Calculated properties

- GeSi5 in Imm2: GFN1-xTB (tight binding) volume 22.4 Å3/atom
- Hg2CdSTe2 in P3m1: Stillinger-Weber (force field) (remark: without LO-TO splitting) highest Γ-point phonon frequency 320 cm^-1